First-principles data

LAK run on YbZnS2 in R-3m finished: mean electron effective mass = 0.34 m_e